DFT results

With r²SCAN, we obtain for rhombohedral ScGd3O6 (R-3) a one-dimensional r.m.s. amplitude of vibration of gadolinium atoms at 298 K of 0.064 Å, a one-dimensional r.m.s. amplitude of vibration of scandium atoms at 298 K of 0.067 Å and a one-dimensional r.m.s. amplitude of vibration of oxygen atoms at 298 K of 0.078 Å.
Calculations on yellow TlI with r2SCAN+rVV10 yield a one-dimensional r.m.s. amplitude of vibration of thallium atoms at 298 K of 0.185 Å and a one-dimensional r.m.s. amplitude of vibration of iodine atoms at 298 K of 0.156 Å.
Calculations on triclinic V3Ca5O12F (P-1) with r²SCAN yield a one-dimensional r.m.s. amplitude of vibration of calcium atoms at 298 K of 0.095 Å, a one-dimensional r.m.s. amplitude of vibration of vanadium atoms at 298 K of 0.077 Å, a one-dimensional r.m.s. amplitude of vibration of oxygen atoms at 298 K of 0.113 Å and a one-dimensional r.m.s. amplitude of vibration of fluorine atoms at 298 K of 0.128 Å.
With r²SCAN, we obtain for olivine Mg2SiO4 a one-dimensional r.m.s. amplitude of vibration of magnesium atoms at 298 K of 0.071 Å, a one-dimensional r.m.s. amplitude of vibration of silicon atoms at 298 K of 0.058 Å and a one-dimensional r.m.s. amplitude of vibration of oxygen atoms at 298 K of 0.071 Å.
With r²SCAN, we obtain for rhombohedral PtBaF (R-3m) a one-dimensional r.m.s. amplitude of vibration of barium atoms at 298 K of 0.099 Å, a one-dimensional r.m.s. amplitude of vibration of platinum atoms at 298 K of 0.087 Å and a one-dimensional r.m.s. amplitude of vibration of fluorine atoms at 298 K of 0.127 Å.
Calculations on rhombohedral Rh3FeZn2O8 (R-3m) with r2SCAN+U yield a one-dimensional r.m.s. amplitude of vibration of zinc atoms at 298 K of 0.075 Å, a one-dimensional r.m.s. amplitude of vibration of iron atoms at 298 K of 0.073 Å, a one-dimensional r.m.s. amplitude of vibration of rhodium atoms at 298 K of 0.055 Å and a one-dimensional r.m.s. amplitude of vibration of oxygen atoms at 298 K of 0.070 Å.
Calculations on Ca8N4Se (F-43m) with r²SCAN yield a one-dimensional r.m.s. amplitude of vibration of calcium atoms at 298 K of 0.112 Å, a one-dimensional r.m.s. amplitude of vibration of nitrogen atoms at 298 K of 0.110 Å and a one-dimensional r.m.s. amplitude of vibration of selenium atoms at 298 K of 0.135 Å.
Calculations on tetragonal MoTaN (P4/nmm) with r²SCAN yield a one-dimensional r.m.s. amplitude of vibration of tantalum atoms at 298 K of 0.048 Å, a one-dimensional r.m.s. amplitude of vibration of molybdenum atoms at 298 K of 0.045 Å and a one-dimensional r.m.s. amplitude of vibration of nitrogen atoms at 298 K of 0.058 Å.
With r2SCAN+rVV10, we obtain for orthorhombic AlScBa2Se5 (Cmc21) a one-dimensional r.m.s. amplitude of vibration of barium atoms at 298 K of 0.109 Å, a one-dimensional r.m.s. amplitude of vibration of scandium atoms at 298 K of 0.100 Å, a one-dimensional r.m.s. amplitude of vibration of aluminum atoms at 298 K of 0.105 Å and a one-dimensional r.m.s. amplitude of vibration of selenium atoms at 298 K of 0.104 Å.
Calculations on scheelite-type PrAsO4 with r²SCAN yield a one-dimensional r.m.s. amplitude of vibration of praseodymium atoms at 298 K of 0.066 Å, a one-dimensional r.m.s. amplitude of vibration of arsenic atoms at 298 K of 0.061 Å and a one-dimensional r.m.s. amplitude of vibration of oxygen atoms at 298 K of 0.085 Å.
With r2SCAN+rVV10, we obtain for orthorhombic Mn3Cs2Se4 (Ibam) a one-dimensional r.m.s. amplitude of vibration of cesium atoms at 298 K of 0.141 Å, a one-dimensional r.m.s. amplitude of vibration of manganese atoms at 298 K of 0.117 Å and a one-dimensional r.m.s. amplitude of vibration of selenium atoms at 298 K of 0.118 Å.
With r²SCAN, we obtain for orthorhombic YOF (Pnma) a one-dimensional r.m.s. amplitude of vibration of yttrium atoms at 298 K of 0.063 Å, a one-dimensional r.m.s. amplitude of vibration of oxygen atoms at 298 K of 0.073 Å and a one-dimensional r.m.s. amplitude of vibration of fluorine atoms at 298 K of 0.085 Å.
Calculations on orthorhombic Ce2BaO4 (Pnma) with r2SCAN+U yield a one-dimensional r.m.s. amplitude of vibration of barium atoms at 298 K of 0.091 Å, a one-dimensional r.m.s. amplitude of vibration of cerium atoms at 298 K of 0.074 Å and a one-dimensional r.m.s. amplitude of vibration of oxygen atoms at 298 K of 0.098 Å.
Calculations on NdSbO4 (P21/c) with r²SCAN yield a one-dimensional r.m.s. amplitude of vibration of neodymium atoms at 298 K of 0.071 Å, a one-dimensional r.m.s. amplitude of vibration of antimony atoms at 298 K of 0.056 Å and a one-dimensional r.m.s. amplitude of vibration of oxygen atoms at 298 K of 0.083 Å.
With r2SCAN+U, we obtain for monoclinic VB2O4 (C2/c) a one-dimensional r.m.s. amplitude of vibration of vanadium atoms at 298 K of 0.054 Å, a one-dimensional r.m.s. amplitude of vibration of boron atoms at 298 K of 0.058 Å and a one-dimensional r.m.s. amplitude of vibration of oxygen atoms at 298 K of 0.059 Å.
With r2SCAN+rVV10, we obtain for Li2B2O4(OH)4 (P21/c) a one-dimensional r.m.s. amplitude of vibration of lithium atoms at 298 K of 0.123 Å, a one-dimensional r.m.s. amplitude of vibration of hydrogen atoms at 298 K of 0.159 Å, a one-dimensional r.m.s. amplitude of vibration of boron atoms at 298 K of 0.091 Å and a one-dimensional r.m.s. amplitude of vibration of oxygen atoms at 298 K of 0.102 Å.